Simulation summary

* Mn3W(PO4)6 in R3, #146: r2SCAN+U average Bader volume of Mn 6.5 Å³, average Bader volume of W 8.4 Å³, average Bader volume of P 2.8 Å³, average Bader volume of O 15.0 Å³
* strontium magnesium platinum germanide SrMg2Pt4Ge4 in I-42m, #121: DFT (r2SCAN) reflectance at 450 nm 42 %, reflectance at 550 nm 49 %, reflectance at 633 nm 49 %, reflectance at 650 nm 49 %
* BaNbAsO6 in P312: DFT (r2SCAN) volume per atom 15 Å3/atom
* rubidium barium uranium oxide Rb3Ba2UO6 in C2/m, #12: r2SCAN+U shifted to the HSE06 gap index of refraction at 589 nm for light polarized perpendicular to the ab-plane 1.84, n_a(589 nm) 1.89, refractive index along the b axis at 589 nm 1.90
* rubidium calcium manganese chloride RbCaMnCl6 in C2, #5: r2SCAN+U+rVV10 shifted to the HSE06 gap calculated absorption onset energy minus bandgap 0.05 eV, direct absorption onset at α = 10 μm⁻¹ 2.67 eV, coefficient of direct absorption for 589 nm light 1.0 per μm, theoretical maximum power conversion efficiency of a 0.5 μm thick solar cell from direct absorption 11.3 %
* YCu2Sn2 in P4/nmm: DFT (r2SCAN) Re(ε) at 633 nm 1.9, optical dielectric constant (imaginary part, 633 nm) 23
* scandium arsenide Sc2As in P-62m, #189: DFT (r2SCAN) average net Bader charge per Sc atom 1.17 e, average net Bader charge per As atom -2.35 e
* intermetallic Sc4RhZnGa2 in R-3m, #166: DFT (r2SCAN) formation enthalpy -0.7 eV/atom
* rubidium yttrium scandium telluride Rb2YScTe4 in P2/m, #10: r2SCAN shifted to the HSE06 gap + spin-orbit coupling calculated absorption onset energy minus bandgap 0.61 eV, direct absorption onset at α = 10 μm⁻¹ 2.46 eV, coefficient of direct absorption for 589 nm light 1.2 per μm, theoretical maximum power conversion efficiency of a 0.5 μm thick solar cell from direct absorption 16.2 %
* zinc tin oxide Zn2Sn3O8 in C2/m, #12: DFT (r2SCAN) energy separation between the two highest valence bands 0.33 eV
* La2NiAu3Ge4 in P-4m2: DFT (r2SCAN) small-sphere absorption in water over the 400–700 nm range 18 μm²/μm³, small-sphere absorption in water over the 700–1350 nm range 6.4 μm²/μm³
* C14H9BrOS in P21, #4: r2SCAN+rVV10 oxygen electric field gradient (V_zz) 16.9 ×10²¹ V/m², O quadrupolar asymmetry parameter η_Q 0.84, size of the O NMR quadrupolar coupling C_Q 10.5 MHz, frequency of the uppermost O NQR line 2.84 MHz, sulfur electric field gradient (V_zz) -23.2 ×10²¹ V/m², S quadrupolar asymmetry parameter η_Q 0.78
* thallium silver cadmium fluoride TlAgCd2F8 in Pmmm, #47: DFT (r2SCAN) electronic DOS at the Fermi energy 0.11 per eV per atom
* nickel palladium germanide Ni2PdGe in P4/mmm, #123: hybrid DFT (HSE06) calculated bandgap 0.0 eV
* yttrium zinc silicide Y3Zn2Si3 in Cmcm, #63: DFT (r2SCAN) average net Bader charge per Y atom 1.61 e, average net Bader charge per Zn atom -0.67 e, average net Bader charge per Si atom -1.16 e
* iron cobalt aluminum silicide FeCoAlSi in Pmmm, #47: DFT (r2SCAN) aluminum electric field gradient (V_zz) -1.13 ×10²¹ V/m², Al quadrupolar asymmetry parameter η_Q 0.43, size of the Al NMR quadrupolar coupling C_Q 3.99 MHz, frequency of the uppermost Al NQR line 1.16 MHz, silicon electric field gradient (V_zz) -1.45 ×10²¹ V/m², Si quadrupolar asymmetry parameter η_Q 0.57
* ordered Rb0.4Li0.6Br in C2/m, #12: r2SCAN+rVV10 shortest Li–Br bond length 2.48 Å, shortest Rb–Br bond length 3.41 Å
* MgAl3 in Pm-3m: DFT (r2SCAN) interband ε_2 at 3 eV 7.4, interband ε_2 at 5 eV 1.4
* intermetallic MgAg2ZnGa2 in P21/m, #11: DFT (r2SCAN) reflectance at 450 nm 72 %, reflectance at 550 nm 71 %, reflectance at 633 nm 69 %, reflectance at 650 nm 70 %
* rubidium arsenide RbAs in P212121, #19: r2SCAN+rVV10 C11 38.2 GPa, C12 11.0 GPa, C13 12.2 GPa, C22 29.4 GPa, C23 11.4 GPa, C33 29.6 GPa
* sodium nickel oxide Na3Ni5O10 in P-1, #2: hybrid DFT (HSE06) calculated smallest direct gap 2.15 eV
* HfSnGe2O7 in C2, #5: r2SCAN shifted to the HSE06 gap direct absorption onset at α = 1 μm⁻¹ 4.11 eV, calculated absorption onset energy minus bandgap 0.05 eV, direct absorption onset at α = 10 μm⁻¹ 4.40 eV, coefficient of direct absorption for 589 nm light 0.00 per μm, theoretical maximum power conversion efficiency of a 0.5 μm thick solar cell from direct absorption 0.0 %
* strontium bismuth aluminum oxide Sr2BiAlO6 in Fm-3m, #225: DFT (r2SCAN) bandgap (r2SCAN, SOC not included) 0.92 eV
* intermetallic ScTi5Zn6 in C2/m, #12: DFT (r2SCAN) volume per atom 16 Å3/atom